DFT results

We ran B3LYP-D4/C-PCM on the second transition state in the aqueous cleavage of the Zr-N bond of ZrF3-NH2 (a cluster model of the oxidised surface of a nitride of Zr) by F⁻ (3 further explicit waters, etchant at 1 mol/L, a path on which the metal first binds the new group; at this point: Zr-N breaks) and found that its internuclear distance of the scissile Zr–N bond to the leaving group is 2.952 Å and its magnitude of the imaginary vibrational frequency is 187 cm-1.